DFT results

According to r2SCAN+rVV10, Ba2CaSb2 (P21/c) has a stiffness coefficient c44 of 11.3 GPa, a stiffness coefficient c55 of 10.0 GPa, a stiffness coefficient c66 of 14.9 GPa, a stiffness coefficient c15 of 0.2 GPa, a stiffness coefficient c25 of -0.2 GPa and a stiffness coefficient c35 of 1.6 GPa.

According to r2SCAN meta-GGA, Sc3P2S (Immm) has a stiffness coefficient c44 of 61.3 GPa, a stiffness coefficient c55 of 97.9 GPa and a stiffness coefficient c66 of 61.6 GPa.

At the r2SCAN meta-GGA level, SrLaAuS3 (Cmcm) (remark: elastically unstable) shows a stiffness coefficient c11 of 118 GPa, a stiffness coefficient c12 of 38.5 GPa, a stiffness coefficient c13 of 25.5 GPa, a stiffness coefficient c22 of 74.0 GPa, a stiffness coefficient c23 of 33.1 GPa and a stiffness coefficient c33 of 90.0 GPa.

According to r2SCAN meta-GGA, Sr2ZrIrO6 (Fm-3m) has a stiffness coefficient c11 of 363 GPa, a stiffness coefficient c12 of 96.7 GPa and a stiffness coefficient c44 of 61.5 GPa.

According to r2SCAN meta-GGA, CeCoC2 (Cc) has a stiffness coefficient c44 of 67.4 GPa, a stiffness coefficient c55 of 68.5 GPa, a stiffness coefficient c66 of 90.3 GPa, a stiffness coefficient c15 of 8.9 GPa, a stiffness coefficient c25 of 0.5 GPa and a stiffness coefficient c35 of 9.5 GPa.

At the r2SCAN+rVV10 level, C15H12Br2O (Cc) shows a stiffness coefficient c11 of 17.8 GPa, a stiffness coefficient c12 of 9.4 GPa, a stiffness coefficient c13 of 9.8 GPa, a stiffness coefficient c22 of 16.6 GPa, a stiffness coefficient c23 of 6.3 GPa and a stiffness coefficient c33 of 17.9 GPa.

According to r2SCAN meta-GGA, HfPt2Cu (I4/mmm) has a stiffness coefficient c11 of 272 GPa, a stiffness coefficient c12 of 185 GPa, a stiffness coefficient c13 of 179 GPa, a stiffness coefficient c33 of 320 GPa, a stiffness coefficient c44 of 103 GPa and a stiffness coefficient c66 of 137 GPa.

At the r2SCAN+rVV10 level, Ba2ScGeS5 (Cmc21) shows a stiffness coefficient c11 of 122 GPa, a stiffness coefficient c12 of 31.0 GPa, a stiffness coefficient c13 of 33.2 GPa, a stiffness coefficient c22 of 64.0 GPa, a stiffness coefficient c23 of 32.2 GPa and a stiffness coefficient c33 of 61.1 GPa.

At the r2SCAN+U level, CrPO4 (Pnma) shows a stiffness coefficient c44 of 106 GPa, a stiffness coefficient c55 of 66.9 GPa and a stiffness coefficient c66 of 114 GPa.

At the r2SCAN meta-GGA level, KCuZrF7 (Cmcm) shows a stiffness coefficient c44 of 21.3 GPa, a stiffness coefficient c55 of 13.7 GPa and a stiffness coefficient c66 of 11.3 GPa.

At the r2SCAN+rVV10 level, BaLaCuTe3 (Cmcm) shows a stiffness coefficient c44 of 1.7 GPa, a stiffness coefficient c55 of 22.6 GPa and a stiffness coefficient c66 of 31.7 GPa.

According to r2SCAN+U, AlCrO3 (R-3) has a stiffness coefficient c15 of 33.6 GPa.

According to r2SCAN+rVV10, La6PSe2S3 (C2/m) has a stiffness coefficient c46 of -13.7 GPa.

According to r2SCAN meta-GGA, V4Mo3Pd (P4/mmm) has a stiffness coefficient c11 of 337 GPa, a stiffness coefficient c12 of 198 GPa, a stiffness coefficient c13 of 157 GPa, a stiffness coefficient c33 of 377 GPa, a stiffness coefficient c44 of 52.4 GPa and a stiffness coefficient c66 of 126 GPa.

According to r2SCAN meta-GGA, Mn2ZnIn (P4/mmm) has a stiffness coefficient c11 of 134 GPa, a stiffness coefficient c12 of 37.1 GPa, a stiffness coefficient c13 of 66.8 GPa, a stiffness coefficient c33 of 106 GPa, a stiffness coefficient c44 of 65.6 GPa and a stiffness coefficient c66 of 54.2 GPa.

According to r2SCAN+U, Ni2SbO3 (P-1) has a stiffness coefficient c11 of 167 GPa, a stiffness coefficient c12 of 76.1 GPa, a stiffness coefficient c13 of 50.3 GPa, a stiffness coefficient c22 of 204 GPa, a stiffness coefficient c23 of 68.0 GPa and a stiffness coefficient c33 of 182 GPa.